Formula	Space group	Case	Functional	Remark	Result
orthorhombic MgCs2I3Cl	Immm	-	r2SCAN meta-GGA	-	volume 41.9 Å³ per atom
trigonal Ga2InAsSb2	P3m1	-4.5% biaxial strain parallel to (10-10)	r2SCAN meta-GGA	-	volume 27.3 Å³ per atom
tetragonal Ni2CaP2	I4/mmm	-	HSEsol	-	calculated band gap 0.00 eV
PtPd5GeSi2	Amm2	-	GGA-PBEsol	-	resistivity at 300 K 21.2 μΩ cm
rhombohedral GaAlSrB2O7	R3	+1.5% biaxial strain parallel to (0001)	GGA-PBEsol	without LO-TO splitting	highest zone-center phonon frequency 1250 cm⁻¹
rhombohedral SnInZnBa	R3m	-	PET-OMat-S (machine-learned potential)	-	formation energy -0.33 eV per atom
monoclinic GeSiCSn	Cc	P = 2.5 GPa	HSE06 hybrid DFT	-	lattice constant a 7.439 Å; lattice constant b 7.440 Å; lattice constant c 6.112 Å; density 5.536 g/cm³; mean distance to the nearest neighbour 2.101 Å; shortest distance from Si to its first shell of neighbours 1.909 Å
tetragonal Ga2In5As7	I-4m2	-	GGA-PBEsol	-	lowest optical phonon at the zone centre (negative if imaginary) 34.97 cm⁻¹
tetragonal TiSiC2	P-4m2	+2.4% uniaxial deformation along [100]	r2SCAN meta-GGA	-	energy relative to the unstrained cell 6.162 meV/atom; uniaxial stress, positive in tension 6.931 GPa
trigonal Al2Co2Ge	P-3m1	-	GGA-PBEsol	-	lowest optical phonon at the zone centre (negative if imaginary) 156.0 cm⁻¹; resistivity from phonons at 300 K (in the basal plane) 9.275 μΩ cm; resistivity from phonons at 300 K (along c) 15.52 μΩ cm; electron-phonon coupling constant λ 0.204; electrons' mean free path at 300 K 10.54 nm
orthorhombic Al2La2Y	Cmmm	-	PET-MAD-S 1.6 (machine-learned potential)	doubtful: it relaxed to a cell whose proportions differ from the given one's by over 8%	bulk modulus 41 GPa
orthorhombic SnSi4Ge5	Imm2	-	r2SCAN meta-GGA	-	hole mass (harmonic mean over directions) 0.147 m_e